compound; space group; functional; remark; energy of formation [eV/atom]
CaMg2MnSe4; Fmmm; HSE06; -; -1.5
Ca2MnSbO6; C2/m; r²SCAN; not the ground state; -2.5
ordered Au2Cd0.5Hg0.5Br4; Amm2; PBEsol; doubtful: it relaxed to a cell whose proportions differ from the given one's by over 8%; -0.3
Pt8Ni; I4/mmm; LDA; doubtful: it includes the strain energy of another functional's geometry; 0.0